Calculated properties

harmonic transition-state theory on RPBE//rev-vdW-DF2 predicts that the reaction Ru(Me-amd)* + H* → Ru* + HMe-amd* on Ru(0001) (HMe-amd: N,N'-dimethylacetamidine, Me-amd: N,N'-dimethylacetamidinate) (remark: the saddle is only one stage's, and another may be higher; DFT didn't follow the whole path) has a 200 °C forward rate constant per site at unit coverages, log10(k/s⁻¹) of -1.0, a 300 °C forward rate constant per site at unit coverages, log10(k/s⁻¹) of 1.5, a 400 °C forward rate constant per site at unit coverages, log10(k/s⁻¹) of 3.2 and a base-10 logarithm of the per-site reverse rate constant in s⁻¹ at 300 °C and unit coverages of 4.9. harmonic transition-state theory on optB88-vdW//rev-vdW-DF2 predicts that the reaction CH2C(O)CC(C)O* → CH2C(C)O* + CCO* on Mo(110) (remark: the same calculation in rev-vdW-DF2 missed its lab check on barriers) has a log10 of the forward rate coefficient in s⁻¹ at 200 °C of 7.6, a log10 of the forward rate coefficient in s⁻¹ at 300 °C of 8.7, a log10 of the forward rate coefficient in s⁻¹ at 400 °C of 9.5 and a base-10 logarithm of the per-site reverse rate constant in s⁻¹ at 300 °C and unit coverages of 4.0.